DFT results

compound, system, method, remark, mean initial-state O 1s binding-energy shift (relative to the same atoms without the defect) [eV]
amorphous In-Ga-Zn-O (In:Ga:Zn = 1:4:1), "13 O atoms (those within 4 Å of the defect) at an O vacancy (charge 0; the missing O was bonded to 1 In, 2 Ga and 1 Zn; nearest metals Ga at 1.5 Å, Zn at 1.8 Å, In at 2.3 Å, Ga at 2.8 Å and Zn at 3.1 Å)", r2SCAN, not checked against measurements; a learned potential made the glass, 0.05
amorphous Ga2O3 (a-Ga2O3), "13 O atoms (those within 4 Å of the defect) at an O vacancy (charge 0; the missing O was bonded to 4 Ga; nearest metals Ga at 1.2 Å, Ga at 1.7 Å, Ga at 2.2 Å, Ga at 2.5 Å and Ga at 3.5 Å)", r2SCAN, not checked against measurements; a learned potential made the glass, 0.09
a-InGaO (In:Ga = 2:1), "12 non-hydroxyl O atoms (those within 4 Å of the defect) at interstitial H (charge +1; as a hydroxyl; nearest metals In at 2.5 Å, In at 2.5 Å, In at 2.6 Å, In at 2.9 Å and Ga at 3.0 Å)", r2SCAN, "not checked against measurements; a learned potential made the glass; without the cell's charged background, about 0.2 eV higher per unit of positive charge", 0.07
amorphous In-Ga oxide (In:Ga = 1:2), "11 non-hydroxyl O atoms (those within 4 Å of the defect) at interstitial H (charge -1; as a hydroxyl; nearest metals Ga at 2.3 Å, Ga at 2.4 Å, Ga at 2.6 Å, Ga at 3.0 Å and In at 3.3 Å)", r2SCAN, "not checked against measurements; a learned potential made the glass; metals trap two of the electrons, and in HSE06 such forms are almost never as stable as charge +1; without the cell's charged background, about 0.2 eV higher per unit of positive charge", -0.06
"InGaZnO4 (amorphous, low density, 5.53 g/cm³)", "12 non-hydroxyl O atoms (those within 4 Å of the defect) at interstitial H (charge +1; as a hydroxyl; nearest metals In at 2.5 Å, In at 2.6 Å, Ga at 2.9 Å, In at 3.2 Å and In at 3.5 Å)", r2SCAN, "not checked against measurements; a learned potential made the glass; without the cell's charged background, about 0.2 eV higher per unit of positive charge", 0.09
amorphous In-Ga-Zn-O (In:Ga:Zn = 1:1:2), "11 non-hydroxyl O atoms (those within 4 Å of the defect) at interstitial H (charge +1; as a hydroxyl; nearest metals Zn at 2.4 Å, Zn at 2.6 Å, Ga at 2.6 Å, In at 2.8 Å and Ga at 2.8 Å)", r2SCAN, "not checked against measurements; a learned potential made the glass; without the cell's charged background, about 0.2 eV higher per unit of positive charge", 0.22
a-InZnO (In:Zn = 2:1), "14 O atoms (those within 4 Å of the defect) at an O vacancy holding one H (charge -1; as H on metal; the missing O was bonded to 3 In and 1 Zn; nearest metals In at 1.9 Å, In at 2.1 Å, In at 2.6 Å, Zn at 2.7 Å and In at 2.9 Å)", r2SCAN, "not checked against measurements; a learned potential made the glass; it may ionize in a larger cell; metals trap two of the electrons, and in HSE06 such forms are almost never as stable as charge +1; without the cell's charged background, about 0.2 eV higher per unit of positive charge", -0.08
amorphous In-Ga-Zn-O (In:Ga:Zn = 1:1:4), "11 O atoms (those within 4 Å of the defect) at an O vacancy holding one H (charge -1; as H on metal; the missing O was bonded to 1 In, 1 Ga and 2 Zn; nearest metals Ga at 1.9 Å, Zn at 2.1 Å, In at 2.4 Å, Zn at 2.6 Å and In at 3.3 Å)", r2SCAN, "not checked against measurements; a learned potential made the glass; it may ionize in a larger cell; metals trap two of the electrons, and in HSE06 such forms are almost never as stable as charge +1; without the cell's charged background, about 0.2 eV higher per unit of positive charge", -0.11
amorphous In-Ga-Zn-O (In:Ga:Zn = 1:3:2), "11 O atoms (those within 4 Å of the defect) at an O vacancy (charge +2; the missing O was bonded to 1 In and 2 Ga; nearest metals In at 2.2 Å, Ga at 2.4 Å, Ga at 2.8 Å, Ga at 2.9 Å and Zn at 3.0 Å)", r2SCAN, "not checked against measurements; a learned potential made the glass; without the cell's charged background, about 0.2 eV higher per unit of positive charge", 0.18
a-InZnO (In:Zn = 1:5), "11 O atoms (those within 4 Å of the defect) at an O vacancy (charge 0; the missing O was bonded to 1 In and 3 Zn; nearest metals In at 2.1 Å, Zn at 2.2 Å, Zn at 2.5 Å, Zn at 2.7 Å and Zn at 3.1 Å)", r2SCAN, not checked against measurements; a learned potential made the glass; it may ionize in a larger cell, 0.16
amorphous In-Ga-Zn-O (In:Ga:Zn = 1:2:1), "12 O atoms (those within 4 Å of the defect) at interstitial H (charge -1; as H on metal; nearest metals Ga at 1.6 Å, Ga at 2.7 Å, Zn at 2.7 Å, Zn at 3.0 Å and Zn at 3.3 Å)", r2SCAN, "not checked against measurements; a learned potential made the glass; usually not the lowest form at this charge; without the cell's charged background, about 0.2 eV higher per unit of positive charge", -0.29
a-GaZnO (Ga:Zn = 1:1), "14 non-hydroxyl O atoms (those within 4 Å of the defect) at interstitial H (charge +1; as a hydroxyl; nearest metals Ga at 2.4 Å, Ga at 2.5 Å, Zn at 2.8 Å, Zn at 2.8 Å and Ga at 3.0 Å)", r2SCAN, "not checked against measurements; a learned potential made the glass; without the cell's charged background, about 0.2 eV higher per unit of positive charge", 0.20